Simulation summary

PET-OMat-S (machine-learned potential) gives NiSe (P42/mmc) (-3% uniaxial strain along [001]) (remark: without LO-TO splitting) a highest Γ-point phonon frequency of 310 cm-1. PBEsol predicts that ordered Hf0.5Zr0.5O2 (I41/a) has a calculated lowest direct bandgap of 4.243 eV. r²SCAN+rVV10 predicts that a sheet of HfSe2 (on the lattice of TiSe2) has a calculated electronic band gap of 0.17 eV. PBEsol predicts that ordered GaP0.75As0.25 (Cm) (+3% uniaxial strain along [010], other dimensions held) has a hole effective mass (harmonic mean over directions) of 0.163 m_0. TPSS gives Sn2LaLiO6 (P4/mmm) (remark: doubtful: it includes the strain energy of another functional's geometry) a ΔHf of -2.16 eV atom⁻¹. PBEsol predicts that CoCuYBaO5 (P4mm) (+3% uniaxial strain along [100]) has an atomic volume of 12.1 Å³/atom. PET-MAD-S 1.6 (machine-learned potential) predicts that Ga3NPAs (Imm2) has a K0 of 97 GPa. LDA predicts that a sheet of MoWTe4 (-0.75% biaxial strain in its plane) has a lowest optical-branch frequency at the BZ center (negative for an imaginary mode) of 76.42 cm-1.